First-principles data

PET-OMat-S (machine-learned potential) predicts that fcc scandium(II) hydride has a GH of 47.84 GPa, a Hill-averaged Young's modulus of 122.7 GPa, an elastic stiffness coefficient c11 of 132.5 GPa, an elastic stiffness coefficient c12 of 74.33 GPa, an elastic stiffness coefficient c44 of 66.80 GPa and a Poisson's ratio (Voigt–Reuss–Hill average) of 0.282.
DFT-PBE gives tetragonal ordered Sc0.5Al0.5N (P4/mmm) (biaxial ε∥ = +3%, (100) plane) (remark: without LO-TO splitting) a maximum zone-center phonon frequency (no LO-TO splitting) of 556 cm⁻¹.
DFT-PBE gives monoclinic lanthanum yttrium cobalt phosphide LaYCo4P4 (C2/m) (+2% biaxial strain in (001), no Poisson relaxation) (remark: doubtful) a strain energy Es of 10.28 meV per atom.
optB86b-vdW gives a sheet of BiSbSe2Te (-2% biaxial strain in its plane) a theoretical band gap of 0.94 eV.
PET-OMat-S (machine-learned potential) predicts that trigonal Ga2AlAs2Sb (P3m1) has a GH of 33.44 GPa, a Hill-averaged Young's modulus of 83.37 GPa, an elastic stiffness coefficient c11 of 104.3 GPa, an elastic stiffness coefficient c12 of 32.35 GPa, an elastic stiffness coefficient c13 of 26.28 GPa and an elastic stiffness coefficient c33 of 115.1 GPa.
DFT (LDA) gives monoclinic silver copper tin selenide AgCuSnSe3 (Cm) (remark: doubtful) a density of electronic states g(E) within roughly 0.2 eV on either side of the Fermi level of 0.096 states/eV per atom.
DFT-PBEsol gives rhombohedral indium gallium arsenide In4Ga3As7 (R3m) (-3% biaxial strain in (0001), no Poisson relaxation) a strain energy Es of 22.11 meV per atom and a mean in-plane normal stress in the tension-positive convention of -4.913 GPa.
HSE06@PBE gives hexagonal tin monocarbide (P63mc) a theoretical minimum direct band gap of 1.405 eV.
DFT-r2SCAN gives orthorhombic zirconium cobalt silicide ZrCoSi4 (Amm2) (with the lattice vectors of ZrPtSi4) a density of electronic states g(E) within roughly 0.2 eV on either side of the Fermi level of 0.585 states/eV per atom.
DFT-PBEsol gives B4AlNAs4 (R3m) an atomic volume of 13.2 Å^3/atom.
PET-OMat-S (machine-learned potential) predicts that trigonal hafnium zirconium tantalum nitride HfZrTaN3 (P-3m1) has a bulk modulus B of 268 GPa.
rev-vdW-DF2 predicts that hexagonal tungsten rhenium sulfide WReS4 (P-6m2) (pressure: 1 GPa) has a lattice constant a of 3.164 Å, a c of 12.06 Å, a density of 7.913 g/cm3, an average nearest-neighbour interatomic distance of 2.409 Å, a minimum first-shell distance around W of 2.415 Å and a longest W–X distance (X = first-shell neighbor) of 2.415 Å.
optB88-vdW gives tetragonal K2HI (P4/mmm) (pressure: 1 GPa) a theoretical band gap of 2.62 eV.
PBE+D3(BJ) gives rhombohedral BiSbSTe2 (R3m) (biaxial ε∥ = +1%, (0001) plane) a strain component in the direction normal to (0001) of -1.136 %.
DFT-r2SCAN gives orthorhombic Cr-Fe-Pt compound CrFePt2 (Pmmm) a magnetic moment of 0.00 μB/atom.
DFT-PBEsol gives monoclinic Au-In-Sn compound Au9InSn2 (P2) an atomic volume of 18.3 Å^3/atom.
mBJ gives Pb2ZrTiO6 (P4/mmm) (remark: doubtful) an average electron effective mass of 1.00 m₀.
PET-OMat-S (machine-learned potential) gives hexagonal gadolinium silver germanide GdAgGe (P-62m) (biaxial ε∥ = +0.8%, (0001) plane) a strain energy Es of 0.821 meV per atom and a mean in-plane normal stress in the tension-positive convention of 0.757 GPa.
DFT-r2SCAN gives monoclinic Au-Cu-Sn compound Au3CuSn4 (P2/m) (biaxial ε∥ = -2.4%, (010) plane) a longest Sn–X distance (X = first-shell neighbor) of 2.943 Å and a strain component in the direction normal to (010) of 2.900 %.
PET-OMat-S (machine-learned potential) predicts that monoclinic ruthenium cobalt nickel silicide Ru2CoNiSi8 (Cm) (ε_[001] = -2%, uniaxial) has a strain energy Es of 2.601 meV per atom and a uniaxial stress (+ tensile, − compressive) of -2.999 GPa.
DFT-PBE gives rhombohedral cadmium manganese titanium oxide CdMnTi2O6 (R3) (sheared by +3.6% between the [11-20] and [0001] axes) a theoretical band gap of 1.42 eV.
DFT-PBE predicts that CrTaN2 (P4/mmm) (spins ferromagnetic) has a lattice constant a of 3.064 Å, a c of 4.264 Å, a density of 10.83 g/cm3 and an average nearest-neighbour interatomic distance of 2.132 Å.
DFT-PBEsol predicts that simple cubic elemental tin (remark: doubtful) has a density of electronic states g(E) within roughly 0.2 eV on either side of the Fermi level of 0.572 states/eV per atom and an average vF of 13.47 10⁵ m/s.
PET-OMAD-S (machine-learned potential) predicts that trigonal strontium mercury arsenide SrHg2As2 (P-3m1) has a lowest Γ-point phonon frequency excluding acoustic modes (imaginary reported as negative) of 40.63 cm⁻¹.